PtCeH5 (Imm2) | DFT-r2SCAN | average electron effective mass 0.77 mₑ
NiAsTe (Pmn21) | DFT-r2SCAN | density of states at the Fermi level with spin-orbit coupling 0.56 per eV per atom
K2SeCl4 (I4/mmm) | DFT-HSE06 | theoretical smallest direct gap 3.38 eV | theoretical band gap with SOC 3.31 eV
Ce2Se3O9 (Pnma) | DFT-HSE06 | magnitude of the largest Ce magnetic moment within atomic spheres 0.95 Bohr magnetons
GaTi2B2 (Cmmm) | DFT-r2SCAN | density of states at the Fermi energy 0.32 per eV per atom
ZrNaCsS3 (Cmcm) | r2SCAN+rVV10 | hole effective mass along c 0.59 mₑ | m_h* (∥ b) 2.0 mₑ | effective hole mass parallel to a 16 mₑ
Au2NdGe2 (I4/mmm) | DFT-r2SCAN | elastic modulus c11 155 GPa | elastic modulus c12 57.8 GPa | elastic modulus c13 90.2 GPa | elastic modulus c33 158 GPa | elastic modulus c44 44.9 GPa | elastic modulus c66 22.2 GPa
InAu2Hf2 (P42/mnm) | DFT-r2SCAN | mean Bader charge on hafnium atoms 1.69 e | mean Bader charge on gold atoms -1.65 e | mean Bader charge on indium atoms -0.09 e
C3H11Br3InNSi (P21/c) | r2SCAN+rVV10 | m_e* (DOS) 0.75 mₑ | effective DOS N_c (T = 300 K) 1.6e+19 cm⁻³ | E_CB2 − E_CB1 0.29 eV | effective mass of holes 12 mₑ | DOS effective mass m*_DOS (holes) 9.5 mₑ | effective density of states in the valence band at 300 K 7.3e+20 cm⁻³
Al3AuRhNiHf3 (P-6) | DFT-r2SCAN | volume 16.8 Å³/atom
Co21Ti2B6 (Fm-3m) | DFT-r2SCAN | Ti 3d contribution to N(E_F) in states per eV per Ti atom 0.41 | Co 3d contribution to N(E_F) in states per eV per Co atom 0.90 | B 2p contribution to N(E_F) in states per eV per B atom 0.20
CrKSeS (R3m) | DFT-r2SCAN | effective density of states in the valence band at 300 K 2e+20 cm⁻³ | splitting between the top valence band and the next same-spin band 0.00 eV | energy distance to the opposite-spin VBM 0.06 eV